Ag$_{2}$CuIn (P4/mmm, No. 123) / DFT-r2SCAN (remark: doubtful) / ⟨v$_{F}$⟩ 12.41 10⁵ m/s
VSn$_{3}$S$_{7}$Se (P3m1, No. 156), -3% biaxial strain in the (0001) plane / HSE06+D3(BJ) / maximum atom-resolved spin moment 1.147 μ_B